Simulation summary

1. amorphous InGaZnO4, O atom (bonded to 2 In, 1 Ga and 1 Zn; 3.34 Å from the defect) at an O vacancy (charge 0; the missing O was bonded to 1 In, 1 Ga and 1 Zn; nearest metals Ga at 1.8 Å, In at 2.1 Å, Zn at 2.4 Å, Ga at 2.8 Å and Ga at 3.2 Å): r²SCAN (remark: not checked against measurements; a learned potential made the glass; it may ionize in a larger cell; with the core hole its sign may differ) O 1s XPS binding energy shift (initial-state approximation) referenced to the mean of all O sites in the defect-free film 0.02 eV, initial-state O 1s core-level binding energy shift relative to the same atom in the defect-free structure 0.11 eV